formula & space group & functional & calculated band gap [eV] \\
\hline
La$_{2}$MnN$_{3}$ & Immm & DFT-HSE06 & 0.77 \\
Re$_{2}$SiC$_{2}$ & I4/mmm & DFT-r2SCAN & 0.00 \\
Pa2ZrO5S2 & P3m1 & DD-RSH-CAM with spin-orbit coupling & 2.68 \\
TlVF$_{3}$ & Pm$\bar{3}$m & r2SCAN+U & 1.58 \\